Computed values

Sr2Ca4La in P3m1 by DFT-r2SCAN → average net Bader charge per Sr atom 0.48 e, average net Bader charge per La atom -1.07 e